Computed values

niobium silicide (Nb$_3$Si) (Cmcm, orthorhombic), treated as non-magnetic; DFT (r2SCAN); enthalpy of formation -0.45 eV/atom
ordered Sc$_{0.25}$Ga$_{0.75}$N (Pmn2$_1$, orthorhombic); DFT (r2SCAN); enthalpy of formation -0.92 eV/atom
Fe1 Mg1 Ni1 Se4 Sn1 (Cmcm, orthorhombic); r2SCAN+rVV10; enthalpy of formation -0.59 eV/atom
rhodium silicide (Rh$_3$Si) (I$\bar{4}$, tetragonal); DFT (r2SCAN); enthalpy of formation -0.49 eV/atom